DFT results

- GaAlNP (R3m), at p = 5 GPa: PBEsol+D3(BJ) theoretical band gap 0.00 eV
- MnGe4Se2Te3 (I4mm), uniaxially strained by +2% along [001]: PBE (remark: doubtful) D(E) averaged from about 0.2 eV below to about 0.2 eV above EF 0.085 states/eV per atom, degree of spin polarisation around EF 16.68 %, strain energy per atom 1.918 meV atom⁻¹
- SnGeSi2O8 (Cmmm), (001) plane strained biaxially by +1.6%: HSE03 theoretical band gap 3.54 eV
- ordered Sc0.75Al0.25N (R-3m): PET-MAD-S 1.6 (machine-learned potential) enthalpy of formation -2.00 eV/atom
- 4H-SiC: r²SCAN+D3(BJ) enthalpy of formation -0.38 eV/atom; vs measured: formation enthalpy = -66.6 kJ/mol (4H)
- MgF2 (Imma), initial structure: C2/m: r2SCAN (remark: doubtful: it includes the strain energy of another functional's geometry) energy relative to the Pa-3 phase 104.0 meV atom⁻¹
- Pb2ZrTiO6 (Amm2), uniaxially strained by -2% along [100]: SevenNet-l3i5 (machine-learned potential) (remark: doubtful: it relaxed to a cell whose proportions differ from the given one's by over 8%) strain energy per atom 1.550 meV atom⁻¹, longitudinal stress in uniaxial tension (+) or compression (−) -1.476 GPa
- NbMoN2 (Pmma): PBE D(E) averaged from about 0.4 eV below to about 0.4 eV above EF 0.441 states/eV per atom, relative energy vs. the P-3m1 ordering with 25% heteroatomic pairs -11.43 meV atom⁻¹
- Ni3Cd3AlAs (Pmm2): SevenNet-0 (machine-learned potential) atomic volume 16.0 Å³/atom
- ZrSSe, sheet: HSE06 theoretical minimum vertical band gap 1.266 eV
- GeSSe, freestanding sheet: r2SCAN (remark: doubtful) ionization potential 6.34 eV
- Sc2AlBN4 (Cm), on the lattice of Ga2AlBN4: PBE (remark: doubtful) reciprocal of the direction-averaged inverse hole effective mass 2.090 m_e
- MnCl2 (C2/m), -2.4% biaxial strain in the (001) plane: rVV10 maximum spin magnetic moment on a single atom 4.313 μB, strain energy per atom 6.337 meV atom⁻¹, average in-plane stress (tensile positive) -1.921 GPa
- ordered W0.75Mo0.25O3 (P4), (001) plane strained biaxially by +0.75%: MACE-MPA-0 (machine-learned potential) (remark: without LO-TO splitting) highest Γ-point phonon frequency 1022 cm^-1
- Ta2NbPS10 (Pmm2): SevenNet-l3i5 (machine-learned potential) (remark: without LO-TO splitting) highest Γ-point phonon frequency 391 cm^-1
- YAl4GaN6 (P3m1): PET-OMAD-S (machine-learned potential) (remark: without LO-TO splitting) highest Γ-point phonon frequency 818 cm^-1
- antiperovskite Sc3InC (Pm-3m): PBE atomic volume 18.9 Å³/atom
- ordered HgS0.5Se0.5 (P6_3mc): Stillinger-Weber (force field) C44 19.19 GPa, isotropic Poisson ratio (VRH) 0.340, longitudinal wave velocity of the polycrystalline aggregate 3.314 km/s, transverse acoustic velocity vT in polycrystalline form 1.631 km/s, Debye temperature ΘD from the average sound velocity 182.8 K
- B6N5P (P-6m2): PBE+D3(BJ) theoretical band gap 0.50 eV
- Mn2SiTeO7 (Cm), (001) plane strained biaxially by -1.6%: PET-OMat-S (machine-learned potential) atomic volume 12.4 Å³/atom
- ScCu2InO4 (C2/m), uniaxially strained by -1.5% along [001]: r2SCAN lattice parameter along the a axis 11.70 Å, cell length b 3.279 Å, length of lattice vector c 5.593 Å, D_calc 5.505 g cm⁻³, mean nearest-neighbour (NN) spacing 1.911 Å, shortest In–neighbor distance in the first coordination shell 2.177 Å
- TiMoN (Imma): LAK D(E) averaged from about 0.2 eV below to about 0.2 eV above EF 0.558 states/eV per atom
- InP, (001) plane strained biaxially by -1%: PBEsol theoretical band gap 0.60 eV; vs measured: unstrained InP (F-43m): band gap = 1.35 eV (300 K)
- Sn3Ge2Pb9 (R3m): PBE atomic volume 39.3 Å³/atom
- BaReO3 (P6_3mc): PBEsol D(E) averaged from about 0.2 eV below to about 0.2 eV above EF 0.471 states/eV per atom
- LiZn (R-3m), at p = 1.5 GPa: PBEsol volumetric strain -3.164 %
- Pb2ZrHfO6 (Pmm2), +1.6% uniaxial strain along [001]: PBE strain energy per atom 0.982 meV atom⁻¹, longitudinal stress in uniaxial tension (+) or compression (−) 1.390 GPa
- KGaBr3 (R3c): PET-OMat-S (machine-learned potential) atomic volume 31.7 Å³/atom
- Co2Pd (P-3m1), uniaxially strained by -0.75% along [0001]: LDA D(E) averaged from about 0.2 eV below to about 0.2 eV above EF 0.931 states/eV per atom, avg. Fermi velocity vF 3.553 10⁵ m/s, degree of spin polarisation around EF -61.01 %, maximum spin magnetic moment on a single atom 1.780 μB
- SnGe3 (P3m1): GFN1-xTB (tight binding) lowest optical-branch frequency at the BZ center (negative for an imaginary mode) 28.75 cm^-1
- Mg2Bi (P6/mmm): PBE (remark: without LO-TO splitting) highest Γ-point phonon frequency 240 cm^-1
- SnPt2S6, freestanding sheet: PBEsol ionization potential 6.12 eV